First-principles data

## a free-standing (101) film of 6 cation layers cut from tetragonal (P42/nmc) Hf0.5Zr0.5O2, indexed on a 3.6 × 3.6 × 5.2 Å cell, Hf and Zr in alternate planes, bare, doped with 1 Ti for Hf per 45 Å² cell, dopants in the outermost cation layer
r2SCAN on r2SCAN+rVV10 geometries results
remark: the same calculation in r2SCAN+rVV10 missed its lab check; the doped film is only metastable
segregation energy ΔE_seg with respect to the slab's middle layers (negative values favour segregation): -0.065 eV per Ti